Computed values

We ran HSE06 (relaxed in HSE06) on H interstitial in amorphous In-Ga-Zn-O (In:Ga:Zn = 3:1:2) (simulation cell of 168 atoms, sample ID 2, Fermi level at the conduction band bottom, energies vs. ½H₂) (remark: a learned potential made the glass; not checked against measurements; includes a lasting rearrangement of the glass) and found that its formation energy at the most stable site (charge -1, as a hydroxyl beside two trapped electrons) is 0.22 eV.